compound	space group	theory	remark	energy of mixing from MgCdS2 and MgZnS2 in the Cm structure [meV/atom]
Mg4Zn3CdS8	P1	vdW-DF-C09	doubtful: it includes the strain energy of another functional's geometry	1.555